Computed values

monoclinic (P21/c) ZrO2 with Sc on 6.25% of the cation sites and compensating vacancies on 1.56% of the O sites, clamped to the polar phase's (001) plane at -3% biaxial strain, in its own lowest orientation, one quasi-random Zr30Sc2O63 cell by r2SCAN+rVV10 -> unit-cell angle β 97.6 °, unit-cell volume per cation site 33.60 Å³, mean biaxial stress (tension positive) -14.1 GPa
(Zn, Mo) co-doped monoclinic ZrO₂ (P21/c) with 3.12% Zn and 3.12% Mo on the cation sites, cell and ions relaxed to zero stress, single Zr₃₀ZnMoO₆₄ SQS cell by r2SCAN+rVV10 -> unit-cell angle β 99.0 °, unit-cell volume per cation site 34.81 Å³